Computed values

orthorhombic NaAuIn₃Pb in Cmcm; r²SCAN; density: 8.33 g/cm³; energy above competing phases: 27 meV/atom; cohesive energy: 2.67 eV/atom; states at Fermi level: 0.28 per eV per atom
Pt5Si9 in P63/mmc; r²SCAN; magnetic moment: 0.00 μB per atom
tetragonal ordered Cd₀.₅Zn₀.₅SiAs₂ in I4̄; r2SCAN+rVV10; volume: 22.4 Å³ per atom
Be3ScN3 in P63/mmc, neutral N vacancy; r²SCAN; change of the net moment by a vacancy: 0.00 μB
monoclinic Cu₉Ta₈O₂₄(112) slab in C2/m; r²SCAN; surface energy: 0.79 J/m²
triclinic TlCaAl₃Si₅O₁₆ in P1̄; r2SCAN+rVV10; shear modulus: 35 GPa; Young's modulus: 90 GPa
orthorhombic Y₂PdN in Cmcm; LDA; volume: 17.3 Å³ per atom
rhombohedral InSb₃O₆(PO₄)₂ in R3̄m; r2SCAN+rVV10; formation energy: -1.91 eV per atom
hexagonal TaMoN₂ in P6₃/mmc; r²SCAN; bulk modulus: 360 GPa
orthorhombic Li₂ZnSe₂ in Pmm2; r2SCAN+rVV10; density: 4.04 g/cm³; energy above competing phases: 43 meV/atom; cohesive energy: 3.20 eV/atom
orthorhombic Hf₂N₂Te in Immm; HSE06; theoretical band gap: 1.54 eV
monoclinic MnFeO₂ in C2/m; r2SCAN+U; density: 5.61 g/cm³; energy above competing phases: 28 meV/atom